First-principles data

- Si3 Ta5 (Fmmm), In-for-Si substitution (In_Si) (10-fold site), 1 in 12: DFT (r2SCAN) lattice constant a 9.293 Å, lattice constant b 9.293 Å, lattice constant c 11.90 Å, mean distance from the doped site to its 10 nearest neighbours 2.855 Å, change in volume per atom 1.662 %
- Mn1 Ni1 O6 Sc2(010) surface (P21/c), 8.0 Å film: DFT-PBEsol (remark: not the ground state) electron affinity 5.02 eV
- Cs1 Rh1 Se2 (P-3m1): DFT-PBEsol hole mass (harmonic mean over directions) 1.134 m_e, shear modulus (Hill average) 30.76 GPa, Young's modulus (Hill average) 78.50 GPa, elastic constant C11 107.7 GPa, elastic constant C12 38.94 GPa
- Al1 Mo1 Sb1 (I4mm): DFT-PBEsol energy of formation -0.18 eV per atom
- Al1 Ga4 In2 Sb7 (Imm2), Sn-for-Sb substitution (Sn_Sb) (next to 1 Ga and 3 In), 1 in 14: DFT-PBEsol (remark: doubtful: it includes the strain energy of another functional's geometry) substitution energy 0.55 eV
- AuNi5Te8 (I-4m2), Pt substituting for Ni (4-fold site), 1 in 10: DFT-PBEsol density of states within about 0.4 eV of the Fermi level 0.580 states/eV per atom
- Al2 Ge1 Se1 (I-42d): r2SCAN+rVV10 hole mass (harmonic mean over directions) 0.525 m_e
- H1 La1 O1(110) surface (F-43m), 9.9 Å film: hybrid DFT (HSE06) ionization potential 4.97 eV
- Mg1 Rh1 Zr1(100) surface (P4/nmm), 13.0 Å film: HSE12s density of states within about 0.2 eV of the Fermi level 0.462 states/eV per atom
- Nb2 S8 Sn1 Zr1 (P3m1), neutral Nb vacancy (V_Nb) (site 1 of 2), 48-atom cell, from the pure elements: rVV10 defect formation energy 3.94 eV
- Ca1 Ni1 Sr1 Zn1 (R3m), neutral Zn vacancy (V_Zn), 28-atom cell: vdW-DF2 density of states within about 0.4 eV of the Fermi level 0.677 states/eV per atom
- orthorhombic LaYO3 (Pnma), (001) surface, 11.7 Å film: SevenNet-0+D3(BJ) (machine-learned potential) surface energy 1.28 J/m²
- Br1 F3 Pd1 Rb2 (Amm2): SevenNet-0 (machine-learned potential) (remark: without LO-TO splitting) top optical phonon 506 cm⁻¹
- Mo1 P1 (P3m1), K-for-Mo substitution (K_Mo), 1 in 18: hybrid DFT (HSE06) density of states within about 0.4 eV of the Fermi level 0.296 states/eV per atom
- Au1 Br3 Cs4 (Cmmm), neutral Cs self-interstitial (Cs_i), 32-atom cell: HSE12 computed widest gap near the Fermi level 3.405 eV, computed gap between filled and empty levels 0.400 eV, net spin moment of the cell 1 μB, largest spin moment on one atom 0.018 μB
- Ge1 Si3 Sn1 (R-3m), Mg-for-Sn substitution (Mg_Sn), 1 in 6: DFT-PBEsol (remark: doubtful: it relaxed to a cell whose proportions differ from the given one's by over 8%) substitution energy 1.17 eV
- SrCaTi2O6 (I-42m): HSEsol computed widest gap near the Fermi level 3.554 eV, computed gap between filled and empty levels 3.554 eV
- ZrVS4 (Pc), Bi substituting for S (site 3 of 4), 1 in 16: DFT-PBEsol mean distance from the doped site to its 4 nearest neighbours 2.760 Å, change in volume per atom -1.059 %
- CrRh4Ga3 (R-3m): vdW-DF2 density of states within about 0.4 eV of the Fermi level 0.519 states/eV per atom, spin polarisation near the Fermi level 49.79 %, largest spin moment on one atom 2.740 μB
- Co6 Fe5 Ge1 (Immm): DFT (r2SCAN) density of states within about 0.4 eV of the Fermi level 0.359 states/eV per atom, spin polarisation near the Fermi level -23.73 %, largest spin moment on one atom 3.152 μB
- Nb2 Ru1(001) surface (I4/mmm), 4.8 Å film: hybrid DFT (HSE06) work function 3.56 eV
- Ag2 Cu1(001) surface (P4/nmm), 11.1 Å film: DFT (r2SCAN) work function 4.22 eV
- MgGeF4 (P1), sheet, 1 layer: rVV10 computed band gap 5.41 eV
- TiMo2 (I4/mmm), (110) surface, 8.8 Å film: r2SCAN+SOC density of states within about 0.2 eV of the Fermi level 0.870 states/eV per atom